First-principles data

tetragonal Cd$_2$TiSiO$_6$ (#123) was studied in SevenNet-l3i5 (machine-learned potential), where its ΔH$_f$ equals -1.96 eV per atom.